Within HISS, a (110) film of Al2SbBi (about 9 Å thick, with P for the outermost Bi) is found to have a calculated band gap E<sub>g</sub> of 1.44 eV.
a Co<sub>2</sub>Pd<sub>2</sub>Ni(11-20) slab (R3m) (6.5 Å thin film) was studied in HSE12s, where its calculated band gap E<sub>g</sub> equals 0.00 eV.
Within r²SCAN+rVV10, ScNbBi (Fmmm) is found to have a calculated band gap E<sub>g</sub> of 0.00 eV.
WMoVSe<sub>6</sub> (Cm) was studied in HSE06+D3(BJ) (remark: doubtful), where its calculated band gap E<sub>g</sub> equals 0.50 eV.
Within HSE, Ca<sub>2</sub>Ti<sub>2</sub>S<sub>5</sub>O (Fmm2) is found to have a calculated band gap E<sub>g</sub> of 0.89 eV.
a NbVC(010) slab (C2/m) (9.0 Å thin film) was studied in HISS, where its calculated band gap E<sub>g</sub> equals 0.00 eV.
Within HISS, a SnGe<sub>7</sub>C<sub>2</sub>(100) slab (I-4m2) (3.7 Å thin film) is found to have a calculated band gap E<sub>g</sub> of 0.00 eV.
Within HSE, K<sub>2</sub>NiO<sub>2</sub> (I4/mmm) is found to have a calculated band gap E<sub>g</sub> of 3.62 eV.